DFT results

When Pb2OF2 in P-4m2 is calculated with r2SCAN, the net moment is 0.00 μB per atom.

When TlAgHfTe3 in Cmcm is calculated with r2SCAN, the net moment is 0.00 μB per atom.